Calculated properties

| Formula | Space group | System | Theory | Remark | Result |
|---|---|---|---|---|---|
| AlH2(N(CH3)3)(a) → AlH(N(CH3)3)(a) + H(a) on ruthenium(0001) | - | - | harmonic transition-state theory on optB88-vdW//rev-vdW-DF2 | the same calculation in rev-vdW-DF2 missed its lab check on barriers | log₁₀ of the forward rate constant k_f (s⁻¹) at 200 °C 12.6; log₁₀ of the forward rate constant k_f (s⁻¹) at 300 °C 12.8; log₁₀ of the forward rate constant k_f (s⁻¹) at 400 °C 12.9; log10(k_rev/s⁻¹) at 300 °C, per site at unit coverages 12.6 |
| diamond-cubic Ge | - | substitutional sulfur atom (S_Ge), charge +1, 1 unpaired electron, no free-carrier scattering, 1e20 defects/cm³ | HSE06 (partly with r²SCAN force constants) + T-matrix and Boltzmann transport | the same calculation in r2SCAN missed its lab check on dopants that give free carriers; leaves out scattering by the defect's spin or reorientation; from a small supercell, whose images affect the defect strongly | mean rate of pure mass-difference scattering of phonons by defects at 0.5 THz 0.0032 ns⁻¹; mean rate of pure mass-difference scattering of phonons by defects at 1 THz 0.054 ns⁻¹; mean rate of pure mass-difference scattering of phonons by defects at 1.5 THz 0.32 ns⁻¹; mean rate of pure mass-difference scattering of phonons by defects at 2 THz 2.1 ns⁻¹; mean rate of pure mass-difference scattering of phonons by defects at 3 THz 13 ns⁻¹; mean rate of pure mass-difference scattering of phonons by defects at 4 THz 17 ns⁻¹ |
| 4H-CSi | P63mc | strontium at the carbon position (Sr_C), on the 2a site with 4 Si neighbours at a mean 1.89 Å | DFT (r2SCAN) | - | nearest-neighbor Sr-Si distance (charge state +5) 2.63 angstrom; displacement of Sr from the lattice site in charge state +5 0.38 angstrom; nearest-neighbor Sr-Si distance (charge state +4) 2.56 angstrom; displacement of Sr from the lattice site in charge state +4 0.90 angstrom; nearest-neighbor Sr-Si distance (charge state +3) 2.54 angstrom; displacement of Sr from the lattice site in charge state +3 0.92 angstrom |
| fluorinated α-Al2O3(0001), with 15.3 F per nm² | - | reaction Al* + 3 F* + CH4(g) → Al vacancy + AlF2(CH3)(g) + HF(g) at a top Al atom (originally bonded to 3 O and 3 F), 1.37 nm² cell | ωB97M-V//r²SCAN+rVV10 | r2SCAN+rVV10 missed its lab check on which materials etch | energy change of the overall reaction per etched atom 6.36 eV |
| elementary step SiN(CH3)2* + H* → HN(CH3)2* + Si* on NbSi2(10-12) with Si termination | - | - | rev-vdW-DF2 | the saddle is only one stage's, and another may be higher; DFT didn't follow the whole path | nitrogen-silicon distance in the activated complex (bond being broken) 1.83 angstrom; N–H distance in the transition state, forming bond 1.50 angstrom; magnitude of the imaginary vibrational wavenumber at the saddle point, slab kept rigid 1267 cm-1; net Bader charge of the adsorbate at the transition state -0.18 e; ΔZPE‡ (forward) -0.05 eV |
| vacancy-compensated Mg-doped Pca2₁ HfO2, Mg on 9.38% of cation sites and vacancies on 4.69% of O sites | - | stress-free, one quasi-random Hf29Mg3O61 cell, single domain, axis 1 the long one and 3 along the polarization as counted from fluorite | r²SCAN+rVV10 | not checked against measurements | C44 67 GPa; C55 65 GPa; C66 96 GPa |
| gas-phase dissociative ionization e⁻ + GeH2MeCl → GeHMeCl + H⁺ + 2 e⁻ | - | - | r²SCAN-D4//ωB97X-D3(BJ) | not checked against measurements | thermochemical threshold at 0 K 16.99 eV |
| reaction Al(Me-amd)(C2H5)* → Al(C2H5)* + Me-amd* on Al-terminated RuAl(100) | - | Me-amd: N,N'-dimethylacetamidinate | r²SCAN+rVV10//rev-vdW-DF2 | this method puts whole depositions too far uphill | reaction energy with each species adsorbed separately 0.31 eV |
| Cd-doped tetragonal (P42/nmc) ZrO2 with Cd on 9.38% of cation sites and compensating vacancies on 4.69% of O sites | - | stress-free, one quasi-random Zr29Cd3O61 cell | DFT (r2SCAN) | not checked against measurements; the tetragonal cell is distorted, and is tetragonal only on average | shortest edge length of the pseudo-cubic unit cell 5.110 angstrom; intermediate pseudocubic lattice parameter 5.142 angstrom; maximum pseudocubic lattice parameter 5.156 angstrom |
| B in place of one N atom 0.8 Å below the N-terminated ε-TaN(10-11) surface | - | - | RPBE on rescaled rev-vdW-DF2 geometries | the same calculation in rev-vdW-DF2 missed its lab check on pure metals | substitution energy (B taken from gaseous BH3 minus 3/2 H2, N returned to gaseous NH3 minus 3/2 H2) 0.45 eV; energy of the impurity at this site relative to the same kind of site 4.8 Å deep (negative means more stable here) -0.10 eV |
| cubic InP | F-43m | in tension along [100], other stresses relaxed | DFT (r2SCAN) | - | relative change in volume ΔV/V_0 under 1% tensile strain 0.3 %; relative change in volume ΔV/V_0 under 2.5% tensile strain 0.7 %; relative change in volume ΔV/V_0 under 5% tensile strain 1.5 %; relative change in volume ΔV/V_0 under 7.5% tensile strain 2.4 %; relative change in volume ΔV/V_0 under 10% tensile strain 3.3 %; relative change in volume ΔV/V_0 under 12.5% tensile strain 4.4 % |
| gaseous TiCpF⁺ | - | doublet, cation of: (cyclopentadienyl)fluorotitanium | ωB97X-D3(BJ) | - | net atomic charge of titanium in the Hirshfeld scheme 0.89 e; total Hirshfeld charge of the cyclopentadienyl group 0.33 e; net atomic charge of fluorine in the Hirshfeld scheme -0.22 e; Hirshfeld spin on Ti 0.97; cyclopentadienyl ligand spin population from Hirshfeld analysis 0.04; Hirshfeld spin on F -0.01 |
| asymmetric 52.2° grain boundary (3 -4 0)/(2 -11 10) (Σ75) in CsCl-type IrAl | - | - | DFT (r2SCAN) | - | maximum interstitial hole radius, hole centre to nearest atom centre 2.19 angstrom |
| Mo(110) with a terrace O density of 0.9 per nm² | - | etch step *MoO + *O → MoO2(g) (the Mo is an adatom, and takes O from the terrace), 1.12 nm² cell | r²SCAN+rVV10 | other bonds change too | zero-point energy correction to the barrier height -0.02 eV |
| Ca-doped SrTiO3 perovskite (4 Ca replacing Sr per 8 f.u.) | - | one quasi-random cell, (110) film clamped to the lattice of SrRuO3, space group P1 | r²SCAN+rVV10 | not checked against measurements; functionals give different space groups; for one orientation of the dopants | theoretical bandgap 2.46 eV |
| reaction (MeCp)* → cyclo[C(CH2)CHCHCHCH]* + H* on Rh(211) | - | - | harmonic transition-state theory on RPBE//rev-vdW-DF2 | - | log₁₀ of the forward rate constant k_f (s⁻¹) at 200 °C 7.2; log₁₀ of the forward rate constant k_f (s⁻¹) at 300 °C 8.1; log₁₀ of the forward rate constant k_f (s⁻¹) at 400 °C 8.8; log10(k_rev/s⁻¹) at 300 °C, per site at unit coverages 7.2 |
| Si0.5Ge0.5(100)-(2×1) slab with one H adsorbed on each atom of the surface dimers | - | reaction Si-H* + Hf(NMe2)4 → Si-Hf(NMe2)3* + HNMe2 (Hf(NMe2)4 = tetrakis(dimethylamido)hafnium), 1.22 nm² cell | r²SCAN+rVV10 | this method missed its lab check on barriers; a lower path may exist; one random arrangement of the alloy | barrier height measured from the adsorbed state 0.54 eV; E_TS − E(separated reactants) -0.15 eV |
| NiSi | Pnma | Y on Ni's site, rich limits set by the pure elements or spontaneous vacancies, ignoring other compounds | DFT (r2SCAN) | not checked against measurements | defect formation energy of dissolved Y, Ni-rich chemical potentials, bulk Y reference 3.46 eV; defect formation energy of dissolved Y, Si-rich chemical potentials, bulk Y reference 2.52 eV |
| MoCl4 + CH3OH → Mo(CH3O)Cl3 + HCl protolysis transition state in the gas phase | - | triplet path | ωB97X-D3(BJ) | - | magnitude of the imaginary wavenumber 802 cm-1; net charge of the first reactant fragment from Hirshfeld population analysis -0.09 e; excess of spin-up over spin-down electrons on the first reactant's atoms 1.95 |
| monoclinic Al3N4Y | Cm | tantalum at the yttrium position (Ta_Y), an ordered alloy | DD-RSH-CAM | spin-orbit coupling matters here, and is left out; less sure for a partly filled d or f shell | double donor level (2+/+) above E_v 3.36 eV; double donor level (2+/+) below E_c 0.91 eV; donor level (+/0) above E_v 3.61 eV; donor level (+/0) below E_c 0.66 eV |
| amorphous TiO2 surface with an OH density of 4.1 nm⁻² | - | reaction [C2H5O]* + HfCl4 → Cl* + [C2H5O]HfCl3 at a full inhibitor layer of ethanol (bound by EtOH + OH* → C2H5O* + H2O; 4.1 per nm²), less one molecule per cell,, 1.46 nm² cell | ωB97M-V//r²SCAN+rVV10 | not checked against measurements; in the adsorbed product the ligand only bridges to the surface; one patch of a glass that a learned potential made | final-state energy with products adsorbed, relative to reactants at infinite separation -1.98 eV |
| F-terminated m-ZrO2(-111) (18.0 F nm⁻²) | - | reaction Zr* + 4 F* + H2(g) → Zr vacancy + ZrHF3(g) + HF(g) at a top Zr atom (originally bonded to already come out onto the surface, 6.4 Å from its site, and has 6 F), in a rebuilt form of the surface, 1.33 nm² cell | HSE06-D3(BJ)//r²SCAN+rVV10 | r2SCAN+rVV10 missed its lab check on which materials etch; the surface has many rebuilt forms, and lower ones may exist; the surface is metastable, as it has a lower form | energy change of the overall reaction per etched atom 4.52 eV |
| S occupying the Al sublattice at the Σ9 (221)[1-10] symmetric tilt boundary of CsCl-structured NiAl | - | 1.35 solute atoms per nm² | r²SCAN + Landauer transport | this method missed its lab check on pure metals' clean boundaries; a lower structure may exist; may not be converged | solute-induced increase in specific grain boundary resistance -0.020 fΩ m²; resistance–area product (RA) 1.09 fΩ m²; mean electron reflectivity 53.7 %; Landauer conductance per unit area 0.4907 ×10¹⁵ S/m² |
| nitrogen substituting for oxygen in amorphous indium gallium zinc oxide (In:Ga:Zn = 1:1:4) | - | at an O site originally bonded to Zn at 1.91 Å, Zn at 1.95 Å, Zn at 1.96 Å, In at 2.18 Å | DFT (r2SCAN) | a learned potential made the glass; not checked against measurements, and a related check on crystals missed; one site in one model; in a larger cell the conduction band may take its electrons | V_O filling energy per ½N2 (charge 0 vacant, -1 occupied, ε_F at the CBM, negative if energy is released) 0.94 eV; V_O filling energy per ½N2 (charge +2 vacant, -1 occupied, ε_F at the CBM, negative if energy is released) 1.10 eV |